| Formula | Symmetry | System | Functional | Remark | Result | expt. |
|---|---|---|---|---|---|---|
| Mg2HgZnO4 (010) | Amm2, orthorhombic | d_slab = 12.0 Å | MACE-MPA-0 (machine-learned potential) | - | surface energy 0.69 J/m^2 | - |
| Sc2ZnSnO6 | R3, rhombohedral | nitrogen dopant on an oxygen site (NO) (site 2 of 2), dopant: N, 8.33% | PBEsol | - | unit-cell parameter a 5.340 Å; lattice parameter c 14.26 Å; avg. dopant–NN distance (4 neighbors) 2.169 Å; per-atom volume change ΔV/V0 0.819 % | - |
| Al5GaSe6 | - | sheet | PBE | doubtful | CBM depth below vacuum 3.68 eV | - |
| rock-salt TaC | Fm-3m | (110) surface, 7.9 Å film | RPBE | doubtful: it includes the strain energy of another functional's geometry | surface energy 3.04 J/m^2 | TaC (phase not stated): mean surface energy 1.29 J/m² (1373 K) |
| InGa2PAs2 | Imm2, orthorhombic | - | PBEsol | - | calculated widest DOS gap near the Fermi level EF 0.283 eV; calculated E_gap (HOMO-LUMO) 0.283 eV | - |
| Cd6ZnHgSe8 | P1 | - | HSE06 | - | calculated band gap Eg 1.38 eV | - |
| W3Ge2Si4 | C2/m, monoclinic | - | PET-MAD-S 1.6 (machine-learned potential) | - | bulk modulus B 190 GPa | - |
| SrCo2Ge2 (101) | I4/mmm, tetragonal | d_slab = 3.7 Å | PBEsol | - | avg. NN distance rNN 2.418 Å; height difference between the highest and lowest nuclei in the film 3.333 Å; minimum atomic pair distance r_min 2.258 Å | - |
| Pb8Se3STe4 | I4/mmm, tetragonal | - | HSE06 | - | calculated band gap Eg 0.56 eV | - |
| KNa2CoF6 | Fm-3m, cubic | - | PBE+U | doubtful | mean density of states in a window of roughly ±0.4 eV centred on EF 0.383 states/eV per atom; DOS spin polarization near EF -100 % | - |
| HfTiGe2O8 | Immm, orthorhombic | - | PBE+U | - | average high-frequency dielectric constant 5.224; polarization-averaged long-wavelength refractive index 2.286 | - |
| pyrite-type ZnSe2 | Pa-3 | Br substituting for Se, 1 in 16 | PBEsol | - | net spin magnetisation per cell 0.998 μB; largest single-site spin moment (m_max) 0.366 μB | - |
| B12AsP | R3m, rhombohedral | - | HSE06@PBE | - | calculated band gap Eg 3.32 eV | - |
| InAlP2 | Pmn21 | (100) surface, 6.0 Å film | r2SCAN | - | surface energy 0.82 J/m^2 | - |
| ordered In0.5Ga0.5Te | P6_3mc, hexagonal | two-dimensional structure, 1-layer slab | HSE06@PBE | doubtful | CBM depth below vacuum 3.64 eV | - |
| Cu2InAlO4 | P-3m1, trigonal | - | PBEsol | doubtful | average high-frequency dielectric constant 5.554; polarization-averaged long-wavelength refractive index 2.357 | - |